DFT results

trigonal RaCoTeO6 in P312
functional: r²SCAN
electronic DOS in a window of about ±0.4 eV centered on the Fermi energy: 0.317 states/eV per atom
spin polarization near E_F: -97.85 %
highest spin moment of any atom: 0.715 μ_B

trigonal Mg2Y3Al in P-3m1
functional: PBEsol
electronic DOS in a window of about ±0.4 eV centered on the Fermi energy: 0.871 states/eV per atom

monoclinic BaYMnS4 in P21/m, K_Ba, 1-in-4 replacement
functional: HSE06
electronic DOS in a window of about ±0.4 eV centered on the Fermi energy: 0.144 states/eV per atom
spin polarization near E_F: 99.09 %
net magnetic moment of the simulation cell (spin only): 15 μ_B
highest spin moment of any atom: 3.591 μ_B

trigonal ordered Sn0.5Ge0.4375Si0.0625 in P3m1, Va_Sn⁰ (site 4 of 8), 48-atom host supercell
functional: LDA
electronic DOS in a window of about ±0.4 eV centered on the Fermi energy: 0.203 states/eV per atom